{"formula": "Ta4FeCo", "sg": "I422", "xc": "HSE06", "calculated energy gap [eV]": 0.00}
{"formula": "In3Ga4NAs6", "sg": "Cm", "xc": "r2SCAN", "calculated energy gap [eV]": 0.00}
{"formula": "Pb2VO4", "sg": "No. 139", "xc": "LDA", "calculated energy gap [eV]": 0.00}
{"formula": "Ca2Pt3Ag", "sg": "No. 166", "xc": "HSE06", "calculated energy gap [eV]": 0.00}
{"formula": "Al5As2Sb3", "sg": "No. 119", "case": "(001) in-plane biaxial strain of +2%, no out-of-plane cell relaxation", "xc": "r²SCANh", "calculated energy gap [eV]": 1.52}
{"formula": "NaCaLaF6", "sg": "P3", "case": "-3% biaxial strain in the (0001) plane, other dimensions held", "xc": "DD-RSH-CAM", "calculated energy gap [eV]": 13.79}
{"formula": "InSbSSe2", "sg": "P3m1", "xc": "LAK", "calculated energy gap [eV]": 0.89}
{"formula": "LiNbO3-type zinc metastannate", "case": "+0.75% strain applied along the [0001] axis", "xc": "PBEsol", "calculated energy gap [eV]": 1.22, "experiment": "unstrained ZnSnO3 (R3c): band gap 3.4 eV"}
{"formula": "Hf2Ti2Ru", "sg": "R-3m", "case": "on the lattice of Ti2Nb2Ru", "xc": "HSE06", "calculated energy gap [eV]": 0.00}
{"formula": "Ba2OsH6", "sg": "Fm-3m", "xc": "HSE06", "calculated energy gap [eV]": 3.11}
{"formula": "Ag2AlBS4", "sg": "No. 82", "case": "-0.75% equibiaxial strain in (001)", "xc": "PBEsol0", "calculated energy gap [eV]": 3.84}
{"formula": "YRhC2", "sg": "No. 38", "case": "+2% strain applied along the [010] axis", "xc": "PBEsol+DMFT", "calculated energy gap [eV]": 0.00}
{"formula": "HfSn2O6", "sg": "R-3", "case": "at 2 GPa", "xc": "DD-r²SCANH", "calculated energy gap [eV]": 5.27}
{"formula": "MgCdZn4Se2Te4", "sg": "C222", "case": "+3.6% shear strain between [100] and [010]", "xc": "DD-RSH-CAM", "calculated energy gap [eV]": 2.35}
{"formula": "CaIrB", "sg": "No. 187", "xc": "LDA (VWN)", "calculated energy gap [eV]": 0.00}
{"formula": "Pb2HgSeTe2", "sg": "No. 44", "xc": "r²SCAN-L", "calculated energy gap [eV]": 0.00}
{"formula": "CdHg2ZnTe4", "sg": "P-4m2", "xc": "HISS+SOC", "calculated energy gap [eV]": 0.83}
{"formula": "ScPd5Sb", "sg": "No. 123", "case": "in the unit cell of ScPd5As", "xc": "HSE12s+SOC", "calculated energy gap [eV]": 0.00}
{"formula": "CsLi2P", "sg": "No. 166", "xc": "r2SCAN", "calculated energy gap [eV]": 1.00}
{"formula": "magnesium oxide", "sg": "No. 156", "case": "[1-100], [11-20] shear strain component = +1.2%", "xc": "PBEsol+D3", "calculated energy gap [eV]": 3.49, "experiment": "unstrained MgO (Fm-3m): band gap 7.7 eV (approximate)"}
{"formula": "lanthana", "sg": "No. 164", "case": "at 8 GPa", "xc": "PBEsol+SOC", "calculated energy gap [eV]": 3.74, "experiment": "La2O3 (P-3m1) at ambient pressure: band gap 6.0 eV (approximate)"}
{"formula": "CdNbCu4", "sg": "No. 216", "xc": "r²SCAN-L", "calculated energy gap [eV]": 0.00}
{"formula": "GaAl4As5", "sg": "R3m", "xc": "GAM", "calculated energy gap [eV]": 1.12}
{"formula": "AlVO4", "sg": "Fd-3m", "xc": "evGW@r²SCAN", "calculated energy gap [eV]": 6.18}